Simulation summary

According to r2SCAN on HSE06 geometries, W at the Si position in beta-SiC (3C polytype, charge +1, spin 1/2, about D2d symmetry, nucleus: Si with 4 C at 1.88 to 1.89 Å, 5.34 Å from the atom with the most spin, mean of 8 alike) (remark: the isotropic part lacks core polarization) has an isotropic ²⁹Si hyperfine coupling a of -2.10 MHz and an axial ²⁹Si hyperfine coupling b (A∥ = a + 2b) of -0.10 MHz.